{"compound": "orthorhombic chromium monoboride", "system": "(001) surface, d_slab = 5.8 Å", "method": "WC", "remark": "doubtful", "DOS within ~0.2 eV of EF [states/eV per atom]": 0.955}
{"compound": "Ga2RuLi", "space_group": "Fm-3m", "system": "(110) surface, d_slab = 8.6 Å", "method": "r2SCAN", "DOS within ~0.2 eV of EF [states/eV per atom]": 0.371}
{"compound": "fcc La", "space_group": "Fm-3m", "method": "r2SCAN", "DOS within ~0.2 eV of EF [states/eV per atom]": 1.803, "average band velocity magnitude at EF [10⁵ m/s]": 4.212}
{"compound": "ReMoS2Te2", "space_group": "Imm2", "system": "(110) surface, d_slab = 5.1 Å", "method": "r2SCAN", "DOS within ~0.2 eV of EF [states/eV per atom]": 0.400}
{"compound": "Mo2CSi", "space_group": "Pmn21", "method": "LDA", "DOS within ~0.2 eV of EF [states/eV per atom]": 0.587}
{"compound": "hexagonal SnTi3", "system": "(0001) surface, d_slab = 4.8 Å", "method": "AM05", "DOS within ~0.2 eV of EF [states/eV per atom]": 2.019}
{"compound": "rock-salt VC", "space_group": "Fm-3m", "system": "(001) surface, 18.5 Å film", "method": "PBEsol", "DOS within ~0.2 eV of EF [states/eV per atom]": 0.542}
{"compound": "tungsten phosphide (WP)", "space_group": "P-6m2", "method": "PBEsol", "DOS within ~0.2 eV of EF [states/eV per atom]": 0.381, "average band velocity magnitude at EF [10⁵ m/s]": 6.849}
{"compound": "WRuN2", "space_group": "P3m1", "system": "(11-20) surface, d_slab = 7.1 Å", "method": "LDA", "DOS within ~0.2 eV of EF [states/eV per atom]": 0.570}
{"compound": "CoPtNi2Si4", "space_group": "P21/m", "system": "(100) surface, 7.7 Å film", "method": "LDA", "DOS within ~0.2 eV of EF [states/eV per atom]": 0.455}
{"compound": "Ni2GeSi", "space_group": "Pmm2", "system": "(110) surface, 4.6 Å film", "method": "PW91", "DOS within ~0.2 eV of EF [states/eV per atom]": 0.402}
{"compound": "CoIr", "system": "(001)-oriented slab, ~9 Å thick ({311} of the parent cubic lattice), outermost Ir replaced by Pt", "method": "PBEsol", "remark": "doubtful", "DOS within ~0.2 eV of EF [states/eV per atom]": 1.503}
{"compound": "Al3NiPt", "space_group": "P3m1", "system": "(11-20) surface, d_slab = 6.2 Å", "method": "PBE", "DOS within ~0.2 eV of EF [states/eV per atom]": 0.400}
{"compound": "niobium carbide (NbC)", "space_group": "F-43m", "system": "(110) surface, d_slab = 6.8 Å", "method": "LDA", "DOS within ~0.2 eV of EF [states/eV per atom]": 0.335}
{"compound": "vanadium dioxide (VO2)", "system": "(001)-oriented slab, t ≈ 7 Å, outermost V atoms replaced with Nb", "method": "PBE", "DOS within ~0.2 eV of EF [states/eV per atom]": 0.496, "spin polarisation near the Fermi level [%]": 96.92, "largest single-site spin moment (m_max) [μ_B]": 0.919}
{"compound": "HfTi2CN2", "space_group": "Imm2", "system": "(010) surface, d_slab = 4.3 Å", "method": "PBEsol", "remark": "doubtful", "DOS within ~0.2 eV of EF [states/eV per atom]": 0.460}
{"compound": "NbV", "space_group": "Cmmm", "system": "(010) surface, 18.6 Å film", "method": "PW91", "DOS within ~0.2 eV of EF [states/eV per atom]": 1.503}
{"compound": "CrB-type calcium monosilicide", "method": "PBEsol", "DOS within ~0.2 eV of EF [states/eV per atom]": 0.463}
{"compound": "orthorhombic nickel monosilicide", "space_group": "Pnma", "system": "(100) surface, d_slab = 15.3 Å", "method": "PBE+D2", "DOS within ~0.2 eV of EF [states/eV per atom]": 0.403}
{"compound": "NiCo2Mn", "space_group": "Pmm2", "method": "PBE", "DOS within ~0.2 eV of EF [states/eV per atom]": 1.471, "average band velocity magnitude at EF [10⁵ m/s]": 1.856, "spin polarisation near the Fermi level [%]": 16.58, "largest single-site spin moment (m_max) [μ_B]": 2.247}
{"compound": "bct tin", "space_group": "I4/mmm", "system": "(110) surface, d_slab = 20.1 Å", "method": "LDA", "DOS within ~0.2 eV of EF [states/eV per atom]": 0.561}
{"compound": "hcp Rh", "space_group": "P63/mmc", "system": "(11-20) surface, 9.5 Å film", "method": "PBE", "DOS within ~0.2 eV of EF [states/eV per atom]": 1.923}
{"compound": "1T-lithium titanium disulfide", "system": "(10-10) surface, d_slab = 8.8 Å", "method": "PBE", "DOS within ~0.2 eV of EF [states/eV per atom]": 0.434}
{"compound": "MoGeSi", "space_group": "I4mm", "method": "optB88-vdW", "DOS within ~0.2 eV of EF [states/eV per atom]": 0.138}